{"compound": "Ru4Ag2CuNi5", "space_group": "Cm", "method": "PET-OMat-S (machine-learned potential)", "polycrystalline shear modulus in the Voigt-Reuss-Hill approximation [GPa]": 52.75, "aggregate Young's modulus Y (VRH) [GPa]": 143.8, "maximum phonon frequency at Γ (simulation cell) [cm-1]": 282.6, "E_mix (ref. Ru2AgCu3 and Ru2AgNi3, both Amm2) [meV per atom]": 8.548, "polycrystalline Poisson's ratio ν (Hill average)": 0.363, "polycrystalline longitudinal sound velocity [km/s]": 4.901}
{"compound": "AlZnAsSe(11-20)", "space_group": "R3m, No. 160", "system": "t_film = 8.0 Å", "method": "HSE12s", "computed energy gap [eV]": 2.64}